First-principles data

Within r2SCAN, hcp hafnium metal(0001) surface (P63/mmc) is found to have an E_surf of 1.95 J/m².